Task: estimate the r²SCAN result for Zr₂Ag (I4/mmm).
Answer: D(E) averaged from about 0.2 eV below to about 0.2 eV above E_F 0.550 states/eV per atom and average band velocity magnitude at E_F 4.270 10⁵ m/s

Task: estimate the OFR2 result for Cu₃Se₂ (R32) (+3.6% isotropic strain within the (0001) plane).
Answer: D(E) averaged from about 0.2 eV below to about 0.2 eV above E_F 0.693 states/eV per atom

Q: What does PBEsol give for FeCo₄Zn₂Sn (P4/mmm)?
A: The D(E) averaged from about 0.2 eV below to about 0.2 eV above E_F is 0.573 states/eV per atom, the DOS spin polarization near E_F is 3.34 %, the largest local spin magnetic moment μ_spin is 2.714 Bohr magnetons, the MAE per atom (> 0 for easy axis) is -0.018 meV atom⁻¹, the K_MCA (> 0 for an easy axis) is -0.235 MJ/m³ and the local orbital moment on the most magnetic species is 0.052 Bohr magnetons.

Q: What does LDA give for BaPt₂P (I4₁/amd) (+4.5% equibiaxial strain in (110), other strain components zero)?
A: The D(E) averaged from about 0.2 eV below to about 0.2 eV above E_F is 0.341 states/eV per atom, the strain energy per atom is 71.21 meV atom⁻¹ and the average in-plane normal stress (+ tensile, − compressive) is 9.024 GPa.